First-principles data

optB88-vdW//rev-vdW-DF2 predicts that Rh(acac)(CO)₂* = Rh(CO)₂* + acac* on Rh(111) (Al precoverage 11.4 nm⁻²) (1.57 nm² cell, acac: acetylacetonate) (remark: the same calculation in rev-vdW-DF2 missed its lab check on clean surfaces' barriers; the layer has a lower arrangement that the search missed; the barrier may be far too high, as the path may not begin at the reactant's lowest pose; the surface itself rearranges; the layer rearranges into a higher form than its reference, and a lower one may exist; the search may have missed a lower arrangement of the layer; it binds differently on the clean surface) has a ΔΔE_TS (covered − clean, each vs. gas phase) of -1.55 eV.
optB88-vdW//rev-vdW-DF2 predicts that the reaction Ru(CH2CHCH2)2(cod)* + O* → Ru(CH2CHCH2)2* + cyclo[CH(O)CH2CH2CHCHCH2CH2CH]* on Ru(0001) precovered with 7.5 O per nm² (1.59 nm² cell, cod: 1,5-cyclooctadiene) (remark: the same calculation in rev-vdW-DF2 missed its lab check on clean surfaces' barriers; only an estimate, as no saddle converged; the clean surface's cell may differ in width; the clean surface's value is doubtful) has a ΔΔE_TS (covered − clean, each vs. gas phase) of 2.35 eV.